DFT results

crystal; space group; system; functional; RPBE formation energy with respect to the mixture of competing phases [meV/atom]
SrCaTiO4; P4/nmm; compare: mixture; RPBE against the same mixture relaxed again; 27
Co2 Dy1 Fe3; P6/mmm; compare: mixture; RPBE against the same mixture relaxed again; -35
As2 Co2 Pr1; I4/mmm; compare: mixture; RPBE against the same mixture; 5
Mn1 Ni2; I4/mmm; compare: mixture; RPBE against the same mixture relaxed again; 47
Ge2 O6 Si1; P4₂/mnm; compare: mixture; RPBE against the same mixture relaxed again; 115
C2 Ta2 V1; R3̄m; compare: mixture; RPBE against the same mixture; 65
Al1 B2 Ir5 Sc2; P4/mbm; compare: mixture; RPBE against the same mixture relaxed again; -72
Co₂Si (dicobalt silicide); Pnma; compare: mixture; RPBE against the same mixture relaxed again; -61
Co1 Ge2 Pd3; P6̄2m; compare: mixture; RPBE against the same mixture relaxed again; 58
Fe10 Ge2 Y1; Immm; compare: mixture; RPBE against the same mixture; 28
Cu8 Si1; Fm3̄m; compare: mixture; RPBE against the same mixture relaxed again; 26
Fe2 Si1 Ta1; Fm3̄m; compare: mixture; RPBE against the same mixture relaxed again; 61